Simulation summary

With DFT (r2SCAN), we obtain for RuSi (ruthenium monosilicide) in Pm-3m (remark: not checked against measurements) a bulk ballistic conductance per unit area along [011] at 300 K of 0.431 ×10¹⁵ S/m².
Calculations on the band of the antisymmetric Si-O stretch of O bonded to two Si (the lower in wavenumber of 2 such; one mode per cell) at the reacting site after the step O-H* + O-SiH3* → (O)2SiH2* + H2 (earlier: SiH3(NiPr2) binds at O-H and loses NiPr2 as HNiPr2) on a-SiO2 (4.1 OH/nm²) (cell area 1.5 nm²) with rev-vdW-DF2 (remark: such values missed their lab check in r2SCAN+rVV10; one small patch, and a learned potential made the glass; the product may have lower forms) yield a band position (harmonic approximation) of 1000 cm-1.